Computed values

| crystal | space group | theory | result |
|---|---|---|---|
| antimony pentafluoride | I4/m | r2SCAN+D3(BJ) | CBM effective mass 0.81 m_e |
| PtZrVS6 | P3m1 | sX-LDA | computed band gap Eg 0.00 eV |